Simulation summary

Within DFT-r2SCAN, Ba1 Mg1 Pt1 (space group Pnma) is found to have an interband imaginary permittivity ε″ at 0.5 eV of 42, an interband imaginary permittivity ε″ at 0.75 eV of 43, an interband imaginary permittivity ε″ at 1 eV of 37, an interband imaginary permittivity ε″ at 1.25 eV of 31, an interband imaginary permittivity ε″ at 1.5 eV of 21 and an interband imaginary permittivity ε″ at 2 eV of 11.
Within r2SCAN+rVV10, H1 I1 Sr1 (space group P4/nmm) is found to have a magnitude of C$_{Q}$(H) of 0.0036 MHz, a max. NQR freq. (H) of 0.0027 MHz, an I-site V$_{zz}$ of -2.45 ×10²¹ V/m², an EFG asymmetry parameter η at the I site of 0.00, a magnitude of C$_{Q}$(I) of 40.8 MHz and a max. NQR freq. (I) of 12.2 MHz.
Pd1 Rh1 Zr4 (space group P4/mmm) was studied in DFT-r2SCAN, where its Rh-site V$_{zz}$ equals -3.79 ×10²¹ V/m², its EFG asymmetry parameter η at the Rh site equals 0.00, its Pd-site V$_{zz}$ equals -5.43 ×10²¹ V/m², its EFG asymmetry parameter η at the Pd site equals 0.00, its magnitude of C$_{Q}$(Pd) equals 86.7 MHz and its max. NQR freq. (Pd) equals 26.0 MHz.
Ga1 Rh4 Ti3 (space group Pmma) was studied in DFT-r2SCAN, where its avg. Bader charge (Ti) equals 1.48 e, its avg. Bader charge (Rh) equals -1.19 e and its avg. Bader charge (Ga) equals 0.31 e.
Within DFT-r2SCAN, Cu1 Sc1 Y2 (space group P4mm) is found to have a real part of the dielectric function at 633 nm of -3.4 and an optical dielectric constant (imaginary part, 633 nm) of 13.
Within DFT-r2SCAN, Al5 Fe2 (space group P6$_{3}$/mmc) is found to have a d ln μ/d ln V of the magnetic moment μ of 1.92 and a B of 118 GPa.
Ti6IrZn (space group Pm-3) was studied in DFT-r2SCAN, where its saturation magnetization equals 0.34 T and its DOS spin polarization at E$_{F}$ equals -5 %.
Ge1 O5 Sc2 (space group C2/c) was studied in DFT-r2SCAN, where its m$_{e}$* (40° from a*) equals 0.82 m₀, its electron effective mass along b equals 1.8 m₀ and its electron mass 40° off the c-axis equals 1.9 m₀.